First-principles data

According to PBEsol, Zr3GeP [Cmcm, No. 63] has a formation enthalpy of -1.0 eV per atom.
At the r2SCAN level, VCrIr6 [P4/mmm] shows a formation enthalpy of -0.4 eV per atom.